| formula | case | functional | remark | result |
|---|---|---|---|---|
| a parallel bilayer of WS2 midway between AbA BcB and AbA CaC stacking | under a vertical pressure of 8 GPa, sites lettered from the bottom, anions in capitals | optB86b-vdW | not checked against measurements; sensitive to the choice of valence shells | total energy (enthalpy under pressure) referenced to AbA BcB stacking 58.22 meV per unit cell; interlayer distance between facing atomic planes 2.660 Å |
| a parallel bilayer of MoS2 in AbA AbA stacking | under a vertical pressure of 1 GPa, sites lettered from the bottom, anions in capitals | HSE06-D3(BJ) on r2SCAN+rVV10 geometries | not checked against measurements; sensitive to the layer spacing, which this method didn't relax | total energy (enthalpy under pressure) referenced to AbA BcB stacking 149.77 meV per unit cell |